Computed values

Stillinger-Weber (force field) predicts that ordered HgSe0.5Te0.5 (P3m1) has a polycrystalline shear modulus in the Voigt-Reuss-Hill approximation of 16.06 GPa, a Hill-averaged Young's modulus of 43.20 GPa, a second-order elastic constant C11 of 68.81 GPa, a second-order elastic constant C12 of 36.85 GPa, a second-order elastic constant C13 of 33.37 GPa and a second-order elastic constant C33 of 72.77 GPa.
GGA-PBEsol predicts that SrBaZr2O6 (P4/mmm) has a volume per atom of 14.4 Å³/atom.
GGA-PBE predicts that Sc3Co5B2 (P4/mbm) has a cell parameter a of 8.961 angstrom and a c-axis length of 2.994 angstrom.
optB88-vdW gives IrNi2Cu (P4/mmm) a total magnetic moment per atom of 0.36 μB per atom.
GGA-PBEsol gives CuNi2O4 (Fd-3m) a total magnetic moment per atom of 0.09 μB per atom.
GGA-PBEsol gives BaMn2As2 (I4/mmm) (no spin) a volume per atom of 19.3 Å³/atom.
r²SCAN gives KAlZr2O6 (Amm2) a formation enthalpy of -3.09 eV atom⁻¹.
PBE+D3(BJ) gives 3R-MoS2 (R3m) an electron effective mass of 0.62 m_0. When MoS2 (P63/mmc) is measured, the electron mass is 0.85 m_e (approximate, electron-doped surface layer, density of order 1e13 cm-2, ARPES).